At the r2SCAN level, the Ru-vacancy pair (Ru<sub>Ti</sub>–V<sub>Ti</sub>) in C54 TiSi<sub>2</sub> (Fddd, #70) (in the lowest form on its migration path) (remark: a rival form or path lies close; not checked against measurements) shows a minimum principal component of the elastic dipole tensor (positive = expansive) of -12.9 eV, an intermediate eigenvalue of the elastic dipole tensor (positive for lattice expansion) of -9.2 eV and a largest principal value of the elastic dipole tensor (positive for lattice expansion) of -5.2 eV.
According to r2SCAN-D4//ωB97X-D3(BJ), an intermediate in the gas-phase ligand-exchange reaction SnCl<sub>2</sub> + AlH<sub>3</sub> → SnHCl + AlH<sub>2</sub>Cl (singlet, with both the old and the new bonds) (remark: not checked against measurements) has a ΔH(298 K) relative to separated reactants of -141.1 kJ mol⁻¹.